Computed values

DFT (PBEsol) run on MgZnC (No. 215) finished: E_f = 0.43 eV/atom
AM05 run on PbCdSn2Te4 (No. 74) (remark: doubtful: it includes the strain energy of another functional's geometry) finished: E_f = -0.29 eV/atom